- ilmenite sodium metabismuthate (R-3), (11-20) surface, d_slab = 5.6 Å: PBEsol theoretical smallest direct gap 1.023 eV